Calculated properties

Compound; System; Theory; Ir-C distance in the transition state (breaking bond) [Å]; Magnitude of the transition state's imaginary frequency (rigid slab) [cm-1]; Net Bader charge on the adsorbate in the transition state [e]; Zero-point correction to the forward barrier [eV]
reaction Ir(MeCp)(cod)* → Ir(cod)* + (MeCp)* on Ir(211) precovered with 5.5 H per nm²; 1.82 nm² cell, cod: 1,5-cyclooctadiene; rev-vdW-DF2; 2.35; 33; 0.17; -0.01